{"compound": "strontium cobalt indium oxide (SrCoInO6)", "space_group": "P-31c, No. 163", "method": "GGA-PBEsol", "remark": "doubtful: two programs disagree under PBEsol", "net magnetization [μ_B/atom]": 0.44}